{"formula": "trigonal WTiCN", "sg": "P3", "xc": "PBEsol", "N(E) within ~0.4 eV of EF [states/eV per atom]": 0.346}
{"formula": "monoclinic WTiHfGe6", "sg": "P2", "xc": "MS0", "N(E) within ~0.4 eV of EF [states/eV per atom]": 0.312}
{"formula": "SrPb2O2BrCl", "sg": "P-1", "xc": "revTPSS", "remark": "doubtful: it includes the strain energy of another functional's geometry", "excess enthalpy over a mechanical mixture of C2/m SrPb2O2Cl2 and C2/m SrPb2O2Br2 [meV per atom]": 1.223}
{"formula": "monoclinic NpSi2", "sg": "C2/c", "xc": "HSE03", "N(E) within ~0.4 eV of EF [states/eV per atom]": 0.502, "max. atomic spin moment ms [Bohr magnetons]": 3.554}
{"formula": "orthorhombic Pb4SeTe3", "sg": "Pmmm", "case": "Sb_Pb (site 2 of 3), substitution level 1/16", "xc": "PBEsol", "remark": "doubtful", "substitutional energy [eV]": 0.92}
{"formula": "monoclinic Co2La3Ge4", "sg": "C2/m", "case": "(010)-oriented surface, film thickness 4.2 Å", "xc": "HSE06", "remark": "doubtful: it includes the strain energy of another functional's geometry", "surface energy γ [J/m²]": 1.12}
{"formula": "triclinic GaAlHgTe2Se2", "sg": "P1", "xc": "r2SCAN", "remark": "doubtful", "hole effective mass (harmonic mean over directions) [m0]": 0.330}
{"formula": "beta-Y2Si2O7", "case": "Sc_Y, substitution level 1/6", "xc": "LDA", "remark": "doubtful: it includes the strain energy of another functional's geometry", "substitutional energy [eV]": 0.31}